r²SCAN+rVV10 shifted to the HSE06 gap gives C12H16Cl4N2Pd (#12) a refractive index n (λ → ∞) of 1.76, a high-frequency relative permittivity of 3.10, a real part of the complex refractive index at 589 nm of 1.80, a zero-frequency electronic birefringence Δn(0) of 0.301, a 589 nm birefringence of 0.333 and a V-number of 26.
r²SCAN+U shifted to the HSE06 gap predicts that FeAlF5 (Immm) has a refractive index n (λ → ∞) of 1.44, a high-frequency relative permittivity of 2.06, a real part of the complex refractive index at 589 nm of 1.44, a zero-frequency electronic birefringence Δn(0) of 0.002, a 589 nm birefringence of 0.002 and a V-number of 91.
r²SCAN+rVV10 shifted to the HSE06 gap gives K2TbYTe4 (P2/m) a refractive index n (λ → ∞) of 2.49, a high-frequency relative permittivity of 6.21, a real part of the complex refractive index at 589 nm of 2.79, a zero-frequency electronic birefringence Δn(0) of 0.168, a 589 nm birefringence of 0.305 and a direct-transition absorption onset at α = 1 × 10⁴ cm⁻¹ of 2.87 eV.
r²SCAN+rVV10 shifted to the HSE06 gap predicts that Ag2CaBaAs2 (#164) has a refractive index n (λ → ∞) of 3.57, a high-frequency relative permittivity of 12.7, a real part of the complex refractive index at 589 nm of 4.12, a zero-frequency electronic birefringence Δn(0) of 0.554, a 589 nm birefringence of 0.237 and a direct-transition absorption onset at α = 1 × 10⁴ cm⁻¹ of 0.61 eV.
r²SCAN+rVV10 shifted to the HSE06 gap gives Rb6H4S (#63) a refractive index n (λ → ∞) of 1.70, a high-frequency relative permittivity of 2.88, a real part of the complex refractive index at 589 nm of 1.76, a zero-frequency electronic birefringence Δn(0) of 0.019, a 589 nm birefringence of 0.028 and a V-number of 15.
r²SCAN shifted to the HSE06 gap gives InSc2Na3S6 (#12) a refractive index n (λ → ∞) of 2.34, a high-frequency relative permittivity of 5.49, a real part of the complex refractive index at 589 nm of 2.49, a zero-frequency electronic birefringence Δn(0) of 0.163, a 589 nm birefringence of 0.227 and a V-number of 11.
r²SCAN+rVV10 shifted to the HSE06 gap predicts that LaCsGe2Br8 (#2) has a refractive index n (λ → ∞) of 1.96, a high-frequency relative permittivity of 3.85, a real part of the complex refractive index at 589 nm of 2.04, a zero-frequency electronic birefringence Δn(0) of 0.155, a 589 nm birefringence of 0.196 and a V-number of 16.
r²SCAN shifted to the HSE06 gap predicts that rhombohedral LaOF (R-3m) has a refractive index n (λ → ∞) of 1.82, a high-frequency relative permittivity of 3.30, a real part of the complex refractive index at 589 nm of 1.84, a zero-frequency electronic birefringence Δn(0) of 0.022, a 589 nm birefringence of 0.024 and a V-number of 50.
r²SCAN shifted to the HSE06 gap predicts that K2Th(BO3)2 (R-3m) has a refractive index n (λ → ∞) of 1.67, a high-frequency relative permittivity of 2.80, a real part of the complex refractive index at 589 nm of 1.69, a zero-frequency electronic birefringence Δn(0) of 0.061, a 589 nm birefringence of 0.065 and a V-number of 56.
r²SCAN+rVV10 shifted to the HSE06 gap predicts that Bi2Ba4O (#107) has a refractive index n (λ → ∞) of 2.97, a high-frequency relative permittivity of 8.84, a real part of the complex refractive index at 589 nm of 3.67, a zero-frequency electronic birefringence Δn(0) of 0.068, a 589 nm birefringence of 0.480 and a direct-transition absorption onset at α = 1 × 10⁴ cm⁻¹ of 1.09 eV.
r²SCAN shifted to the HSE06 gap predicts that NpCeSr2N4 (#10) has a refractive index n (λ → ∞) of 2.96, a high-frequency relative permittivity of 8.77, a real part of the complex refractive index at 589 nm of 2.49, a zero-frequency electronic birefringence Δn(0) of 0.362, a 589 nm birefringence of 0.673 and a direct-transition absorption onset at α = 1 × 10⁴ cm⁻¹ of 0.97 eV.
r²SCAN shifted to the HSE06 gap predicts that Cs3BiSb2O6 (P-3m1) has a refractive index n (λ → ∞) of 2.07, a high-frequency relative permittivity of 4.27, a real part of the complex refractive index at 589 nm of 2.22, a zero-frequency electronic birefringence Δn(0) of 0.099, a 589 nm birefringence of 0.169 and a direct-transition absorption onset at α = 1 × 10⁴ cm⁻¹ of 2.33 eV.
r²SCAN+rVV10 shifted to the HSE06 gap gives InBa4Te5 (#79) a refractive index n (λ → ∞) of 2.99, a high-frequency relative permittivity of 8.91, a real part of the complex refractive index at 589 nm of 2.61, a zero-frequency electronic birefringence Δn(0) of 0.795, a 589 nm birefringence of 0.377 and a direct-transition absorption onset at α = 1 × 10⁴ cm⁻¹ of 0.58 eV.
r²SCAN+rVV10 shifted to the HSE06 gap gives AuO (#14) a refractive index n (λ → ∞) of 3.51, a high-frequency relative permittivity of 12.3, a real part of the complex refractive index at 589 nm of 4.42, a zero-frequency electronic birefringence Δn(0) of 1.853, a 589 nm birefringence of 2.947 and a direct-transition absorption onset at α = 1 × 10⁴ cm⁻¹ of 1.23 eV.
r²SCAN+rVV10 shifted to the HSE06 gap predicts that ordered Mg0.5Zn0.5Te (#122) has a refractive index n (λ → ∞) of 2.49, a high-frequency relative permittivity of 6.21, a real part of the complex refractive index at 589 nm of 2.69, a zero-frequency electronic birefringence Δn(0) of 0.004, a 589 nm birefringence of 0.007 and a V-number of 9.4.
r²SCAN shifted to the HSE06 gap predicts that K5TlCO3Se3 (#2) has a refractive index n (λ → ∞) of 2.02, a high-frequency relative permittivity of 4.08, a real part of the complex refractive index at 589 nm of 2.19, a zero-frequency electronic birefringence Δn(0) of 0.122, a 589 nm birefringence of 0.166 and a direct-transition absorption onset at α = 1 × 10⁴ cm⁻¹ of 2.56 eV.